Calculated properties

P6₃/mmc C (0001)/C2/c Ta₂O₅ (100)
functional: r2SCAN+rVV10 with HSE06 band edges
remark: this method failed a lab check: a barrier's change between two metals on one substrate
electron barrier: 0.39 eV
hole barrier: 4.30 eV